compound  space group  system  functional  remark  mean electron effective mass [electron masses]
monoclinic AlNbO4  C2/m  -  HSE06  doubtful  1.27
C<sub>5</sub>H<sub>13</sub>N<sub>3</sub>O<sub>3</sub>  P-1  +2% biaxial strain in the (001) plane  r²SCAN+rVV10  doubtful  6.68
SnBr2  Pnma  +1.5% uniaxial strain along [001]  MS1  -  0.65
InIrF<sub>6</sub>  R-3  -  PBEsol  -  0.57